DFT results

monoclinic C10H4Br2N4S4 in P21/c by r²SCAN+D3(BJ) => shortest H–X distance (X in the first shell) 1.079 Å, longest H bond length in the first coordination shell 1.081 Å
monoclinic sodium hydrogen selenide in P21/m by hybrid DFT (HSE06) => shortest H–X distance (X in the first shell) 1.471 Å, longest H bond length in the first coordination shell 1.471 Å
monoclinic C8H8Br4 in P21/c by HSE06+D3 => shortest H–X distance (X in the first shell) 1.088 Å, longest H bond length in the first coordination shell 1.097 Å
C2H4N2O2 in P21/c by HSE06+D3 => shortest H–X distance (X in the first shell) 1.036 Å, longest H bond length in the first coordination shell 1.093 Å
LiH2I in P21/m by rev-vdW-DF2 => shortest H–X distance (X in the first shell) 0.766 Å, longest H bond length in the first coordination shell 0.766 Å
C8H4N2S2 in P21/c by r²SCAN+D3(BJ) => shortest H–X distance (X in the first shell) 1.080 Å, longest H bond length in the first coordination shell 1.082 Å